Computed values

According to rev-vdW-DF2, Mo(NH)F2(ad) → Mo(NH)F(ad) + F(ad) on β-Mo2N(001) (Mo/N-terminated) (remark: this method puts whole depositions too far uphill) has a ΔrE for separately adsorbed species of -0.06 eV.
According to r2SCAN+rVV10, the reaction Ge (second layer) + Si (top layer) → Ge (top layer) + Si (second layer) (direct exchange between the top two layers; the two bonded atoms swap places directly, with no adatom or vacancy to help) on hydrogen-terminated Si(001)-2×1 surface, in-plane strain −1.5% (positive = tensile) (surface cell area 2.29 nm²) (remark: not checked against measurements) has an E_rxn of 0.10 eV.
According to r2SCAN+rVV10//rev-vdW-DF2, the reaction Mo(N(CH3)2)* → Mo(CH3NCH2)* + H* on Mo(321) (remark: this method puts whole depositions too far uphill) has a ΔrE for separately adsorbed species of -0.87 eV.
According to r2SCAN+rVV10, the reaction Cl* + H* → HCl(g) (recombinative desorption) at neighbouring atoms of two dimers in one row (Ge-Cl and Ge-H) on Ge (001) (2x1, otherwise H-covered, dimer partner of first atom: 1 C) (surface cell area 2.56 nm²) (remark: not checked against measurements) has a reaction energy to the separated products of 2.41 eV.
According to optB88-vdW//rev-vdW-DF2, the decomposition of surface-bound CO2 to surface-bound CO and O on Ru(0001) already carrying 11.8 O adatoms per nm² (1.02 nm² surface supercell) (remark: not checked against measurements) has a ΔrE for separately adsorbed species of -0.03 eV.
According to rev-vdW-DF2//r2SCAN+rVV10, the reaction N-H* + SiMe3(NMe2) → N-SiMe3* + HNMe2 (first ligand exchange) on amorphous Si3N4 with 4.3 NH2 and 4.3 NH per nm² (surface cell area 1.16 nm²) (remark: not checked against measurements; its edge-sharing tetrahedra may be unusually reactive; one patch of a glass that a learned potential made) has a reaction energy from separated reactants to separated products of -0.34 eV, a ΔE_rxn from the separated reactants to the adsorbed products, prior to desorption of -0.78 eV and a ΔE_des of the gaseous product of 0.45 eV.
At the optB88-vdW//rev-vdW-DF2 level, Al(CH3)Cl(ads) → Al(CH3)(ads) + Cl(ads) on Al-terminated Al3Ti(110) (remark: this method puts whole depositions too far uphill) shows a ΔrE for separately adsorbed species of 0.27 eV.
At the optB88-vdW//rev-vdW-DF2 level, the reaction Ta(Cp)* + H* → Ta* + CpH* on Al-terminated Al3Ta(110) (remark: this method puts whole depositions too far uphill) shows a ΔrE for separately adsorbed species of 2.14 eV.
According to r2SCAN+rVV10//rev-vdW-DF2, CH3NH2(ads) → CH3NH(ads) + H(ads) on Si-terminated TaSi2(10-12) (remark: not checked against measurements) has a ΔrE for separately adsorbed species of -0.88 eV.
According to optB88-vdW//r2SCAN+rVV10, the reaction AlMe2(OiPr) → C5H12AlO* + H* (by C-H scission; AlMe2(OiPr) = isopropoxodimethylaluminium) at a full inhibitor layer of butanethiol (bound by BuSH → C4H9S* + ½ H2; 6.1 per nm²), less one molecule per cell, on bare (111) face of copper (1.48 nm² surface unit cell) (remark: not checked against measurements; the inhibitors move aside, over an unknown barrier) has a final-state energy with products adsorbed, relative to reactants at infinite separation of -0.16 eV.
According to optB88-vdW//rev-vdW-DF2, the TaN(10-11) surface reaction Ta(NH3)F4* → Ta(NH3)F3* + F* (ε phase, N-terminated slab) (remark: this method puts whole depositions too far uphill) has a ΔrE for separately adsorbed species of -0.48 eV.
According to ωB97M-V//r2SCAN+rVV10, the reaction O-[C3H9Si]* + HfCp2Cl2 → O-Hf(C5H5)2Cl* + [C3H9Si]Cl (HfCp2Cl2 = dichlorobis(cyclopentadienyl)hafnium) at a full inhibitor layer of (dimethylamino)trimethylsilane (bound by SiMe3(NMe2) + H* → SiC3H9* + C2H7N; 2.8 per nm²) on a-SiO2 with an OH site density of 4.1 sites/nm² (1.45 nm² surface unit cell) (remark: not checked against measurements; one patch of a glass that a learned potential made; the slab has a lower form) has a final-state energy with products adsorbed, relative to reactants at infinite separation of -0.05 eV and a reaction energy from the separated reactants to the separated products of 0.21 eV.